Calculations on ZnHgSe2 (zinc mercury selenide) (space group P-4m2, No. 115) with revPBE+D3 yield a ΔE_mix vs. F-43m ZnSe and F-43m HgSe of 7.661 meV per atom.
With PBE, we obtain for ZnHg3Se4 (space group P-43m) a ΔE_mix vs. F-43m ZnSe and F-43m HgSe of 11.82 meV per atom.